Relaxed structures from a DFT study of an As vacancy near the interface of Al2O3 on As-terminated GaAs(001)

They can include metastable forms and reference structures, such as a clean host or a free molecule. Learned potentials proposed many of the starting structures, and made any amorphous part.

A periodic cell (Al56As55Ga48H4O78, charge +3), relaxed in r2SCAN:
241
Lattice="11.3358 0 0 0 11.3358 0 -0.0883 -0.3394 31.3893" pbc="T T T"
As 10.138 4.02 0.246
As 3.581 3.549 0.298
As 1.11 6.542 0.323
As 0.855 0.398 0.391
As 7.496 7.343 0.36
H 11.28 5.264 0.451
As 10.299 10.021 0.573
As 4.825 10.165 0.744
As 6.535 0.583 0.95
Ga 8.461 5.417 1.585
Ga 11.299 2.469 1.744
Ga 2.686 5.285 1.742
Ga 5.331 2.68 1.756
Ga 0.001 8.075 1.843
Ga 5.853 8.223 1.918
Ga 2.743 11.028 1.908
Ga 8.543 10.911 2.105
As 7.03 3.957 3.033
As 4.19 6.787 3.07
As 9.826 6.717 3.218
As 4.112 1.178 3.311
As 9.911 1.159 3.29
As 1.345 3.878 3.277
As 1.424 9.493 3.269
As 7.114 9.548 3.522
Ga 5.602 5.381 4.493
Ga 8.425 2.573 4.582
Ga 11.226 5.304 4.65
Ga 0.002 10.983 4.648
Ga 2.835 8.098 4.66
Ga 5.588 11.091 4.714
Ga 2.771 2.552 4.771
Ga 8.523 8.057 4.806
As 1.371 6.699 6.034
As 1.368 1.076 6.098
As 7.058 1.185 6.063
As 9.775 3.926 6.087
As 4.294 3.991 6.051
As 6.986 6.651 6.082
As 4.199 9.594 6.057
As 9.928 9.575 6.084
Ga 11.262 2.518 7.441
Ga 5.644 8.188 7.434
Ga 8.447 11.005 7.418
Ga 5.981 2.889 7.527
Ga 2.792 5.313 7.451
Ga 11.269 8.078 7.476
Ga 2.854 11.061 7.503
Ga 8.059 4.964 7.559
As 9.893 1.051 8.841
As 4.377 1.254 8.791
As 9.722 6.601 8.783
As 4.175 6.804 8.832
As 1.384 9.556 8.843
As 1.368 3.902 8.856
As 7.053 9.593 8.851
Ga 2.818 2.479 10.229
Ga 11.256 5.346 10.217
Ga 8.49 8.144 10.218
Ga 5.633 11.057 10.221
Ga 2.767 8.198 10.325
Ga -0.026 10.934 10.283
Ga 8.672 2.275 10.505
Ga 5.414 5.593 10.486
As 1.402 1.042 11.627
As 4.232 9.643 11.647
As 7.034 1.053 11.748
As 4.208 3.914 11.681
As 9.836 3.989 11.7
As 1.349 6.713 11.671
As 7.105 6.771 11.715
As 9.853 9.546 11.686
Ga 11.267 2.438 12.985
Ga 5.688 2.591 13.117
Ga 2.771 5.339 13.139
Ga 11.244 8.095 13.085
Ga 5.652 8.249 13.059
Ga 2.829 11.023 13.11
Ga 8.495 10.951 13.193
Ga 8.411 5.329 13.257
As 1.342 3.784 14.399
As 1.379 9.501 14.407
As 9.937 1.089 14.5
As 4.239 1.207 14.451
As 4.271 6.83 14.462
As 9.889 6.738 14.628
As 7.015 9.557 14.596
As 7.018 3.902 14.686
Ga 0.141 11.014 15.844
Ga 11.21 5.052 15.877
Ga 2.818 8.202 15.892
Ga 5.64 11.162 15.881
Ga 2.781 2.513 15.964
Ga 5.46 5.336 16.012
Ga 8.535 2.433 16.057
Ga 8.486 8.197 16.092
As 1.89 6.099 16.965
As 9.716 10.001 17.105
As 3.697 10.216 17.128
As 1.846 0.63 17.362
As 3.663 4.373 17.407
As 7.065 1.008 17.494
As 10.139 3.581 17.46
As 7.039 6.677 17.487
H 6.008 2.118 17.69
H 1.404 6.354 18.373
Al 8.705 5.192 18.565
Al 10.037 9.842 19.427
Al 4.247 10.252 19.488
O 9.739 6.1 19.659
Al 6.392 7.387 19.716
O 10.899 8.324 19.94
O 5.064 8.719 19.995
O 5.329 0.276 20.076
O 8.197 4.312 20.115
O 8.406 10.126 20.091
O 2.732 1.965 20.247
O 2.237 7.479 20.211
O 2.575 10.306 20.15
Al 7.266 0.102 20.326
Al 1.484 0.556 20.425
O 5.478 3.235 20.403
O 5.133 6.243 20.438
Al 1.195 9.06 20.378
O 0.065 10.647 20.398
O 8.249 1.582 20.55
Al 4.448 1.779 20.569
O 0.263 1.947 20.598
O 0.359 4.619 20.594
Al 3.943 7.537 20.694
Al 7.246 3.056 20.796
O 2.847 4.67 20.786
Al 1.551 5.899 20.768
O 7.748 7.734 20.776
Al 1.539 3.255 20.915
Al 9.892 4.742 20.898
Al 9.597 7.407 20.89
Al 4.596 4.684 21.123
Al 9.987 1.645 21.276
Al 7.873 9.201 21.875
O 9.695 3.257 22.049
O 9.737 6.044 22.141
O 9.611 8.886 22.135
O 7.212 10.889 22.123
O 1.073 9.046 22.155
O 1.785 0.597 22.281
O 4.406 1.683 22.338
O 3.77 7.7 22.43
Al 10.94 10.104 22.384
O 10.148 0.387 22.49
O 1.329 6.36 22.487
O 7.013 2.899 22.576
O 4.846 4.506 22.843
O 1.49 3.428 22.863
Al 3.419 0.374 23.024
Al 2.077 7.902 23.009
O 4.154 10.224 22.952
O 6.687 8.493 23.169
Al 4.944 8.785 23.265
Al 5.453 2.604 23.432
Al 8.571 3.049 23.402
Al 1.357 1.788 23.551
Al 1.323 5.042 23.666
Al 7.513 0.208 23.754
Al 9.534 5.926 23.86
O 8.64 1.536 24.223
O 11.21 10.316 24.188
O 6.012 0.924 24.36
O 8.502 4.499 24.357
Al 10.05 0.395 24.511
O 2.748 1.126 24.497
O 8.762 7.372 24.462
O -0.027 1.792 24.589
Al 4.61 5.044 24.574
O 11.103 5.352 24.61
O 2.767 5.59 24.566
O 8.659 10.398 24.564
O 2.067 8.462 24.672
Al 6.74 7.649 24.825
O 4.93 8.222 24.941
O 4.994 3.318 24.952
O 6.285 5.917 25.022
Al 9.122 8.872 25.342
Al 0.786 9.502 25.396
Al 7.504 4.875 25.82
Al 3.494 8.987 25.806
Al 5.617 0.355 25.993
O 4.253 10.585 25.96
Al 2.858 0.526 26.178
Al 2.731 6.031 26.341
O 7.58 8.489 26.278
O 10.735 8.735 26.297
Al -0.002 1.973 26.353
Al 10.825 5.116 26.412
O 1.91 10.331 26.404
O 10.311 0.522 26.509
O 4.133 5.02 26.49
O 8.998 5.581 26.621
Al 4.743 3.379 26.722
O 4.469 1.512 26.843
O 1.705 1.846 26.835
O 6.995 0.05 26.929
O 1.126 5.623 26.938
O 10.648 3.465 26.953
O 6.575 3.836 26.982
O 3.169 7.666 26.972
Al 7.723 8.372 28.002
Al 11.124 8.681 28.106
Al 10.331 0.323 28.275
O 3.763 3.137 28.446
Al 8.843 5.613 28.396
O 7.449 6.706 28.539
Al 6.947 0.119 28.641
Al 1.751 2.356 28.569
O 9.417 8.598 28.63
Al 4.456 1.381 28.74
Al 6.835 3.548 28.739
O 10.555 5.493 28.696
O 1.04 7.607 28.701
O 0.194 10.342 28.678
O 11.176 1.784 28.776
Al 1.052 5.731 28.849
Al 2.967 7.695 28.764
Al 10.57 3.544 28.927
O 8.536 3.952 28.929
O 5.15 -0.253 29.003
O 6.253 1.914 29.014
O 8.805 0.025 29.134
O 2.669 0.883 29.092
O 1.076 3.896 29.116
O 2.901 5.892 29.114
O 7.118 9.517 29.234
O 4.852 7.774 29.304
O 5.681 4.833 29.429
O 2.947 9.416 29.386
Al 1.758 10.735 29.545
Al 3.909 4.481 29.641
Al 4.765 9.533 29.736
Al 6.108 6.551 29.76
Al 8.81 9.729 29.948
H 6.844 0.385 30.885

A periodic cell (Al56As55Ga48H4O78, charge +3), relaxed in r2SCAN:
241
Lattice="11.3358 0 0 0 11.3358 0 -0.0883 -0.3394 31.3893" pbc="T T T"
As 10.13 3.99 0.231
As 3.593 3.523 0.297
As 1.138 6.527 0.333
As 0.846 0.369 0.399
H 11.293 5.228 0.423
As 7.503 7.312 0.356
As 10.293 9.991 0.586
As 4.824 10.116 0.756
As 6.535 0.532 0.972
Ga 8.48 5.389 1.579
Ga 11.263 2.431 1.733
Ga 2.7 5.253 1.75
Ga 5.337 2.644 1.754
Ga 0.005 8.035 1.851
Ga 5.854 8.161 1.917
Ga 2.736 10.987 1.905
Ga 8.538 10.86 2.138
As 7.038 3.932 3.029
As 4.222 6.722 3.111
As 1.316 3.845 3.247
As 9.825 6.687 3.234
As 4.111 1.136 3.302
As 9.887 1.137 3.312
As 1.424 9.456 3.273
As 7.12 9.452 3.537
Ga 5.683 5.347 4.547
Ga 8.425 2.603 4.605
Ga 11.32 10.945 4.639
Ga 2.714 2.505 4.715
Ga 11.231 5.272 4.657
Ga 2.845 8.056 4.653
Ga 5.581 10.997 4.668
Ga 8.507 7.961 4.879
As 7.081 1.091 6.012
As 4.204 3.987 6.012
As 1.378 6.676 6.037
As 1.372 1.018 6.079
As 9.804 3.915 6.126
As 4.214 9.528 6.06
As 9.918 9.545 6.088
As 7.061 6.5 6.249
Ga 5.372 2.269 7.199
Ga 11.271 2.448 7.425
Ga 5.676 8.134 7.448
Ga 2.758 5.306 7.506
Ga 11.302 8.09 7.468
Ga 2.772 10.925 7.479
Ga 8.494 10.992 7.472
Ga 8.338 4.928 7.886
As 4.175 6.799 8.848
As 4.18 1.065 8.889
As 9.839 1.134 8.87
As 1.318 3.901 8.866
As 9.837 6.69 8.861
As 1.335 9.548 8.883
As 7.048 9.592 8.854
Ga 8.398 2.863 9.956
Ga 8.493 8.182 10.242
Ga 2.754 2.53 10.266
Ga 11.289 5.379 10.311
Ga 2.787 8.226 10.34
Ga 11.258 11.009 10.275
Ga 5.708 11.076 10.286
Ga 5.429 5.61 10.507
As 7.137 1.282 11.547
As 1.379 1.06 11.646
As 4.202 3.938 11.686
As 9.806 3.983 11.656
As 1.388 6.762 11.711
As 7.11 6.801 11.731
As 9.848 9.598 11.689
As 4.256 9.671 11.662
Ga 11.228 2.481 12.961
Ga 5.722 2.593 13.058
Ga 11.239 8.143 13.09
Ga 5.667 8.28 13.079
Ga 2.842 11.056 13.109
Ga 8.478 11.097 13.079
Ga 8.444 5.338 13.225
Ga 2.787 5.371 13.163
As 4.256 1.251 14.428
As 1.327 3.814 14.382
As 1.389 9.54 14.399
As 9.914 1.138 14.491
As 4.288 6.863 14.479
As 7.036 9.664 14.54
As 9.886 6.767 14.612
As 7.015 3.932 14.656
Ga 0.155 11.085 15.809
Ga 5.639 -0.129 15.87
Ga 2.785 2.557 15.937
Ga 11.211 5.089 15.872
Ga 2.819 8.237 15.894
Ga 8.523 2.485 16.044
Ga 5.474 5.358 16.01
Ga 8.466 8.242 16.039
As 1.893 6.131 16.962
As 9.862 9.893 17.089
As 3.703 10.253 17.119
As 1.855 0.674 17.345
As 3.664 4.402 17.4
As 7.084 1.027 17.485
As 10.139 3.612 17.451
As 7.049 6.716 17.475
H 6.047 2.137 17.725
H 1.407 6.382 18.37
Al 8.708 5.219 18.561
Al 10.044 9.858 19.433
Al 4.249 10.27 19.481
O 9.742 6.118 19.663
Al 6.392 7.407 19.71
O 10.9 8.339 19.951
O 5.061 8.734 19.989
O 5.336 0.291 20.072
O 8.196 4.329 20.11
O 8.412 10.145 20.072
O 2.577 10.322 20.145
O 2.735 1.978 20.25
O 2.238 7.493 20.214
Al 7.271 0.114 20.323
Al 1.487 0.57 20.431
O 5.48 3.249 20.405
O 5.137 6.259 20.436
Al 1.199 9.074 20.378
O 0.07 10.663 20.394
O 8.251 1.595 20.549
Al 4.451 1.792 20.57
O 0.266 1.96 20.6
O 0.361 4.631 20.597
Al 3.944 7.551 20.692
Al 7.25 3.071 20.796
O 2.849 4.684 20.79
Al 1.552 5.912 20.771
O 7.746 7.752 20.776
Al 1.541 3.268 20.918
Al 9.892 4.756 20.897
Al 9.597 7.421 20.895
Al 4.599 4.699 21.125
Al 9.989 1.657 21.277
Al 7.869 9.207 21.885
O 9.693 3.269 22.048
O 9.735 6.055 22.143
O 9.609 8.9 22.137
O 7.218 10.895 22.12
O 1.075 9.06 22.156
O 1.788 0.607 22.284
O 4.41 1.69 22.339
O 3.77 7.709 22.43
Al 10.941 10.114 22.389
O 10.152 0.397 22.491
O 1.33 6.37 22.491
O 7.014 2.907 22.576
O 4.85 4.517 22.846
O 1.492 3.436 22.866
Al 3.422 0.381 23.025
Al 2.077 7.913 23.009
O 4.158 10.231 22.952
O 6.686 8.501 23.175
Al 4.942 8.79 23.27
Al 5.455 2.61 23.433
Al 8.572 3.057 23.403
Al 1.359 1.795 23.557
Al 1.324 5.05 23.669
Al 7.516 0.214 23.753
Al 9.534 5.932 23.862
O 8.642 1.542 24.222
O 11.21 10.322 24.192
O 6.016 0.926 24.362
O 8.503 4.505 24.36
Al 10.051 0.402 24.517
O 2.751 1.129 24.5
O 8.761 7.377 24.463
O -0.024 1.796 24.597
Al 4.609 5.047 24.579
O 11.103 5.356 24.61
O 2.767 5.593 24.572
O 8.659 10.403 24.564
O 2.066 8.468 24.673
Al 6.739 7.651 24.83
O 4.928 8.221 24.944
O 4.987 3.318 24.952
O 6.286 5.918 25.03
Al 9.121 8.877 25.345
Al 0.785 9.506 25.4
Al 7.506 4.876 25.826
Al 3.492 8.986 25.812
Al 5.621 0.353 25.995
O 4.254 10.583 25.959
Al 2.861 0.526 26.18
Al 2.73 6.027 26.35
O 7.579 8.491 26.281
O 10.735 8.737 26.299
Al 0 1.97 26.364
Al 10.826 5.112 26.41
O 1.912 10.332 26.408
O 10.311 0.518 26.509
O 4.134 5.017 26.495
O 9.002 5.582 26.626
Al 4.742 3.374 26.722
O 4.473 1.507 26.848
O 1.71 1.845 26.836
O 6.994 0.044 26.937
O 1.123 5.618 26.943
O 10.647 3.464 26.956
O 6.575 3.828 26.98
O 3.165 7.664 26.976
Al 7.723 8.366 28.005
Al 11.124 8.672 28.109
Al 10.33 0.315 28.275
O 3.756 3.127 28.448
Al 8.846 5.608 28.402
O 7.447 6.699 28.535
Al 6.947 0.112 28.649
Al 1.759 2.352 28.571
O 9.418 8.589 28.634
Al 4.457 1.373 28.747
Al 6.836 3.539 28.738
O 10.554 5.487 28.713
O 1.039 7.599 28.705
O 0.192 10.334 28.68
O 11.179 1.777 28.768
Al 2.965 7.687 28.77
Al 10.569 3.537 28.934
O 8.534 3.947 28.925
Al 1.051 5.722 28.856
O 5.151 -0.261 29.017
O 6.253 1.906 29.02
O 8.807 0.015 29.138
O 2.668 0.874 29.095
O 1.077 3.888 29.121
O 2.902 5.882 29.11
O 7.12 9.508 29.24
O 4.853 7.763 29.305
O 5.678 4.822 29.424
O 2.948 9.409 29.391
Al 1.757 10.727 29.546
Al 3.908 4.472 29.643
Al 4.765 9.521 29.742
Al 6.108 6.538 29.757
Al 8.812 9.72 29.953
H 6.868 0.318 30.911

A periodic cell (Al56As55Ga48H4O78, charge +2, net moment 1 μB), relaxed in r2SCAN:
241
Lattice="11.3358 0 0 0 11.3358 0 -0.0883 -0.3394 31.3893" pbc="T T T"
As 10.134 4 0.212
As 3.586 3.553 0.294
As 1.204 6.633 0.29
As 0.858 0.397 0.389
H 11.232 5.162 0.377
As 7.497 7.339 0.356
As 10.303 10.018 0.572
As 4.828 10.164 0.748
As 6.537 0.584 0.948
Ga 8.476 5.403 1.569
Ga 11.296 2.474 1.738
Ga 2.687 5.309 1.725
Ga 5.337 2.688 1.756
Ga 0.035 8.075 1.835
Ga 5.858 8.22 1.922
Ga 2.744 11.03 1.911
Ga 8.55 10.913 2.103
As 7.036 3.964 3.03
As 4.202 6.782 3.073
As 9.843 6.718 3.194
As 4.118 1.182 3.308
As 9.92 1.16 3.286
As 1.352 3.884 3.256
As 1.427 9.503 3.276
As 7.122 9.55 3.519
Ga 5.614 5.385 4.499
Ga 8.431 2.573 4.578
Ga 11.234 5.305 4.636
Ga 2.846 8.104 4.656
Ga 0.009 10.991 4.654
Ga 5.597 11.094 4.713
Ga 2.774 2.565 4.76
Ga 8.54 8.054 4.792
As 1.377 6.701 6.029
As 1.376 1.088 6.098
As 7.063 1.191 6.065
As 9.781 3.932 6.084
As 4.299 3.993 6.053
As 7.003 6.656 6.082
As 4.208 9.597 6.058
As 9.933 9.576 6.083
Ga 11.268 2.523 7.442
Ga 5.655 8.191 7.435
Ga 8.451 11.007 7.421
Ga 5.986 2.893 7.533
Ga 2.797 5.317 7.45
Ga 11.276 8.081 7.473
Ga 2.862 11.065 7.502
Ga 8.069 4.968 7.565
As 9.898 1.055 8.847
As 4.379 1.257 8.798
As 9.732 6.607 8.787
As 4.183 6.807 8.835
As 1.391 9.559 8.845
As 1.371 3.908 8.86
As 7.059 9.597 8.857
Ga 2.822 2.481 10.234
Ga 11.262 5.351 10.222
Ga 8.499 8.148 10.226
Ga 5.636 11.059 10.229
Ga 2.771 8.2 10.328
Ga -0.02 10.935 10.288
Ga 8.673 2.285 10.506
Ga 5.425 5.593 10.486
As 1.402 1.048 11.634
As 4.213 3.919 11.686
As 9.838 3.999 11.704
As 1.354 6.717 11.678
As 7.11 6.776 11.723
As 9.86 9.549 11.698
As 4.231 9.647 11.656
As 7.04 1.057 11.754
Ga 11.261 2.442 12.99
Ga 5.692 2.593 13.123
Ga 2.776 5.342 13.146
Ga 11.252 8.094 13.098
Ga 5.658 8.259 13.066
Ga 2.823 11.023 13.123
Ga 8.501 10.958 13.207
Ga 8.42 5.338 13.268
As 1.348 3.781 14.405
As 1.373 9.505 14.43
As 9.951 1.091 14.511
As 4.246 1.204 14.459
As 4.278 6.831 14.469
As 9.895 6.744 14.649
As 7.029 9.549 14.607
As 7.025 3.904 14.692
Ga 11.216 5.048 15.883
Ga 2.821 8.199 15.897
Ga 0.11 10.976 15.887
Ga 5.652 11.157 15.886
Ga 2.785 2.505 15.972
Ga 5.471 5.338 16.017
Ga 8.535 2.426 16.067
Ga 8.533 8.231 16.128
As 1.899 6.092 16.972
As 3.702 10.212 17.131
As 9.575 10.157 17.131
As 1.847 0.622 17.369
As 3.674 4.366 17.41
As 7.031 1.042 17.516
As 10.138 3.582 17.469
As 7.048 6.686 17.488
H 5.94 2.138 17.669
H 1.415 6.342 18.382
Al 8.702 5.194 18.567
Al 10.035 9.837 19.405
Al 4.244 10.248 19.488
O 9.739 6.099 19.664
Al 6.394 7.382 19.715
O 10.898 8.321 19.936
O 5.064 8.716 20
O 5.319 0.272 20.082
O 8.193 4.314 20.121
O 8.403 10.119 20.107
O 2.236 7.477 20.216
O 2.573 10.3 20.154
Al 7.264 0.106 20.311
O 2.729 1.968 20.25
Al 1.48 0.554 20.413
O 5.477 3.233 20.407
O 5.132 6.241 20.44
Al 1.191 9.059 20.378
O 0.061 10.643 20.402
O 8.252 1.582 20.553
Al 4.445 1.778 20.567
O 0.261 1.946 20.597
O 0.358 4.617 20.6
Al 3.942 7.535 20.695
Al 7.245 3.054 20.796
O 2.846 4.669 20.791
Al 1.55 5.897 20.772
O 7.747 7.728 20.779
Al 1.537 3.253 20.919
Al 9.891 4.742 20.9
Al 9.596 7.407 20.892
Al 4.595 4.682 21.124
Al 9.985 1.644 21.274
Al 7.875 9.211 21.86
O 9.695 3.256 22.051
O 9.739 6.043 22.145
O 9.611 8.884 22.138
O 7.206 10.896 22.121
O 1.07 9.041 22.156
O 1.78 0.598 22.277
O 4.403 1.682 22.338
O 3.77 7.698 22.431
Al 10.938 10.105 22.377
O 10.146 0.388 22.491
O 1.33 6.356 22.492
O 7.011 2.896 22.577
O 4.846 4.507 22.844
O 1.487 3.427 22.868
Al 3.413 0.373 23.019
Al 2.076 7.901 23.009
O 4.148 10.223 22.956
O 6.687 8.498 23.164
Al 4.945 8.786 23.262
Al 5.45 2.6 23.433
Al 8.57 3.047 23.402
Al 1.352 1.785 23.552
Al 1.32 5.041 23.674
Al 7.511 0.208 23.75
Al 9.534 5.924 23.863
O 8.638 1.535 24.224
O 11.209 10.316 24.184
O 6.012 0.922 24.362
O 8.499 4.497 24.356
Al 10.048 0.394 24.511
O 2.745 1.121 24.495
O 8.758 7.37 24.459
O -0.03 1.79 24.592
Al 4.606 5.042 24.576
O 11.1 5.351 24.616
O 2.764 5.588 24.574
O 8.657 10.398 24.562
O 2.066 8.463 24.671
Al 6.742 7.647 24.819
O 4.98 3.312 24.949
O 4.931 8.22 24.937
O 6.285 5.915 25.018
Al 9.119 8.871 25.338
Al 0.784 9.502 25.392
Al 7.501 4.873 25.82
Al 3.494 8.982 25.804
Al 5.615 0.35 25.993
O 4.251 10.58 25.958
Al 2.856 0.524 26.177
O 7.578 8.489 26.274
O 10.732 8.735 26.29
Al -0.007 1.97 26.361
Al 10.822 5.113 26.423
Al 2.733 6.024 26.356
O 1.906 10.333 26.401
O 10.308 0.514 26.504
O 4.14 5.019 26.487
O 8.992 5.584 26.617
Al 4.739 3.373 26.72
O 4.467 1.506 26.841
O 1.706 1.848 26.829
O 6.992 0.045 26.931
O 1.125 5.614 26.939
O 10.637 3.461 26.952
O 6.57 3.828 26.973
O 3.17 7.666 26.972
Al 7.721 8.373 27.999
Al 11.122 8.678 28.101
Al 10.328 0.314 28.271
O 3.763 3.134 28.438
Al 8.838 5.615 28.394
O 7.442 6.708 28.533
Al 6.944 0.113 28.644
Al 1.746 2.352 28.566
O 9.415 8.596 28.625
Al 4.453 1.379 28.741
Al 6.829 3.548 28.733
O 10.551 5.493 28.684
O 1.038 7.605 28.685
O 0.192 10.338 28.674
O 11.179 1.776 28.758
Al 2.961 7.693 28.767
Al 10.561 3.536 28.942
O 8.524 3.957 28.915
Al 1.048 5.727 28.859
O 5.146 -0.256 29.004
O 6.249 1.912 29.009
O 8.804 0.02 29.131
O 2.666 0.88 29.086
O 1.071 3.89 29.114
O 2.905 5.882 29.081
O 7.119 9.517 29.231
O 4.846 7.773 29.307
O 5.678 4.835 29.419
O 2.943 9.417 29.381
Al 1.753 10.734 29.55
Al 3.908 4.479 29.635
Al 4.755 9.532 29.742
Al 6.105 6.551 29.761
Al 8.81 9.724 29.951
H 6.85 0.38 30.882

A periodic cell (Al56As55Ga48H4O78, charge +2, net moment 1 μB), relaxed in r2SCAN:
241
Lattice="11.3358 0 0 0 11.3358 0 -0.0883 -0.3394 31.3893" pbc="T T T"
As 10.133 3.977 0.21
As 3.6 3.529 0.294
As 1.221 6.605 0.312
As 0.849 0.366 0.398
H 11.243 5.12 0.389
As 7.502 7.308 0.353
As 10.295 9.988 0.584
As 4.825 10.114 0.757
As 6.535 0.531 0.971
Ga 8.49 5.382 1.573
Ga 11.266 2.432 1.734
Ga 2.705 5.27 1.743
Ga 5.34 2.648 1.757
Ga 0.031 8.037 1.85
Ga 5.857 8.159 1.921
Ga 2.737 10.986 1.909
Ga 8.543 10.861 2.137
As 7.043 3.935 3.029
As 4.233 6.718 3.118
As 1.323 3.85 3.235
As 9.839 6.688 3.22
As 4.116 1.138 3.303
As 9.893 1.137 3.311
As 1.426 9.463 3.284
As 7.127 9.453 3.535
Ga 8.432 2.604 4.607
Ga 5.693 5.35 4.556
Ga -0.011 10.95 4.649
Ga 2.717 2.512 4.713
Ga 11.237 5.272 4.653
Ga 2.854 8.059 4.657
Ga 5.587 10.997 4.672
Ga 8.52 7.96 4.872
As 7.085 1.093 6.016
As 4.209 3.988 6.016
As 1.384 6.677 6.039
As 1.378 1.026 6.084
As 9.808 3.92 6.129
As 4.221 9.529 6.067
As 9.922 9.546 6.091
As 7.075 6.504 6.25
Ga 5.376 2.27 7.206
Ga 11.276 2.453 7.432
Ga 2.765 5.307 7.514
Ga 5.686 8.134 7.455
Ga 11.307 8.091 7.472
Ga 2.778 10.929 7.485
Ga 8.497 10.993 7.481
Ga 8.339 4.924 7.902
As 4.185 1.067 8.898
As 9.845 1.135 8.879
As 1.322 3.904 8.874
As 9.841 6.694 8.866
As 4.186 6.798 8.857
As 1.341 9.549 8.888
As 7.053 9.594 8.867
Ga 8.408 2.857 9.983
Ga 2.757 2.529 10.278
Ga 11.294 5.385 10.316
Ga 2.791 8.225 10.349
Ga 8.503 8.186 10.257
Ga 11.263 11.006 10.289
Ga 5.708 11.075 10.301
Ga 5.445 5.609 10.517
As 7.14 1.278 11.562
As 1.377 1.064 11.66
As 4.208 3.941 11.694
As 9.809 4.003 11.668
As 1.391 6.763 11.72
As 7.115 6.81 11.746
As 9.855 9.599 11.708
As 4.247 9.675 11.675
Ga 11.219 2.485 12.968
Ga 5.723 2.594 13.071
Ga 11.249 8.137 13.11
Ga 5.668 8.295 13.091
Ga 2.828 11.051 13.135
Ga 8.485 11.102 13.106
Ga 2.791 5.371 13.174
Ga 8.454 5.354 13.251
As 4.264 1.241 14.441
As 1.336 3.807 14.39
As 1.376 9.538 14.438
As 9.938 1.139 14.505
As 4.294 6.862 14.488
As 9.896 6.779 14.649
As 7.053 9.646 14.555
As 7.023 3.932 14.665
Ga 5.659 -0.141 15.877
Ga 2.79 2.54 15.95
Ga 11.221 5.08 15.88
Ga 2.824 8.227 15.905
Ga 0.104 11.02 15.877
Ga 5.488 5.359 16.018
Ga 8.523 2.469 16.057
Ga 8.536 8.295 16.095
As 1.906 6.115 16.974
As 3.709 10.246 17.121
As 9.577 10.203 17.131
As 1.852 0.658 17.355
As 3.682 4.388 17.404
As 7.029 1.077 17.517
As 10.137 3.61 17.46
As 7.062 6.728 17.472
H 5.933 2.167 17.677
H 1.417 6.354 18.385
Al 8.706 5.221 18.558
Al 10.038 9.853 19.398
Al 4.247 10.264 19.477
O 9.746 6.115 19.661
Al 6.398 7.399 19.704
O 10.901 8.338 19.931
O 5.065 8.731 19.992
O 5.322 0.284 20.08
O 8.194 4.332 20.114
O 8.407 10.132 20.104
O 2.575 10.314 20.146
O 2.733 1.98 20.25
O 2.24 7.491 20.213
Al 7.268 0.12 20.299
Al 1.485 0.567 20.408
O 5.481 3.245 20.406
O 5.138 6.255 20.434
Al 1.195 9.072 20.372
O 0.064 10.657 20.402
O 8.258 1.594 20.551
Al 4.449 1.79 20.563
O 0.265 1.958 20.595
O 0.362 4.629 20.597
Al 3.947 7.548 20.688
Al 7.25 3.068 20.789
O 2.85 4.681 20.789
Al 1.554 5.909 20.763
O 7.749 7.741 20.775
Al 1.541 3.265 20.914
Al 9.893 4.754 20.891
Al 9.599 7.422 20.888
Al 4.6 4.696 21.119
Al 9.989 1.655 21.271
Al 7.877 9.224 21.854
O 9.698 3.268 22.046
O 9.741 6.054 22.139
O 9.613 8.896 22.136
O 7.208 10.907 22.115
O 1.074 9.053 22.151
O 1.784 0.606 22.273
O 4.408 1.688 22.336
O 3.775 7.707 22.426
Al 10.942 10.116 22.369
O 10.151 0.399 22.49
O 1.335 6.366 22.487
O 7.014 2.906 22.572
O 4.849 4.517 22.841
O 1.492 3.434 22.864
Al 3.416 0.38 23.015
Al 2.081 7.911 23
O 4.147 10.227 22.966
O 6.692 8.507 23.165
Al 4.949 8.791 23.26
Al 5.454 2.608 23.427
Al 8.573 3.055 23.396
Al 1.356 1.791 23.549
Al 7.514 0.216 23.745
Al 1.325 5.049 23.664
Al 9.536 5.931 23.856
O 8.641 1.543 24.22
O 11.21 10.32 24.18
O 6.016 0.927 24.363
O 8.504 4.503 24.355
Al 10.051 0.4 24.503
O 2.748 1.126 24.493
O 8.761 7.373 24.459
O -0.025 1.794 24.591
Al 4.609 5.047 24.574
O 11.104 5.353 24.607
O 2.766 5.589 24.572
O 8.659 10.406 24.559
O 2.067 8.464 24.667
Al 6.745 7.651 24.816
O 4.981 3.316 24.945
O 4.933 8.219 24.935
O 6.289 5.918 25.021
Al 9.122 8.878 25.333
Al 0.786 9.505 25.387
Al 7.507 4.875 25.819
Al 3.495 8.981 25.8
Al 5.62 0.349 25.991
O 4.254 10.579 25.96
Al 2.859 0.523 26.173
O 7.582 8.492 26.272
O 10.735 8.737 26.288
Al -0.002 1.968 26.358
Al 10.826 5.108 26.409
Al 2.731 6.023 26.352
O 1.907 10.333 26.398
O 10.31 0.516 26.505
O 4.139 5.017 26.489
O 9.002 5.581 26.62
Al 4.74 3.372 26.716
O 4.472 1.504 26.842
O 1.709 1.844 26.83
O 6.991 0.04 26.936
O 1.123 5.613 26.939
O 10.645 3.46 26.953
O 6.574 3.825 26.97
O 3.168 7.664 26.97
Al 7.726 8.369 27.997
Al 11.126 8.674 28.098
Al 10.331 0.313 28.27
O 3.761 3.127 28.44
Al 8.845 5.609 28.396
O 7.447 6.703 28.529
Al 6.946 0.109 28.648
Al 1.751 2.348 28.566
O 9.42 8.591 28.626
Al 4.455 1.373 28.743
Al 6.833 3.541 28.729
O 10.553 5.485 28.707
O 1.039 7.599 28.69
O 0.194 10.333 28.674
O 11.182 1.773 28.763
Al 2.962 7.687 28.765
Al 10.566 3.533 28.942
O 8.527 3.95 28.913
Al 1.049 5.721 28.858
O 5.15 -0.261 29.018
O 6.253 1.906 29.013
O 8.808 0.015 29.134
O 2.667 0.874 29.09
O 1.077 3.885 29.116
O 2.905 5.877 29.085
O 7.123 9.509 29.233
O 4.85 7.764 29.303
O 5.679 4.826 29.413
O 2.945 9.41 29.383
Al 1.755 10.727 29.548
Al 3.909 4.472 29.635
Al 4.758 9.521 29.744
Al 6.109 6.541 29.753
Al 8.815 9.719 29.95
H 6.868 0.315 30.909
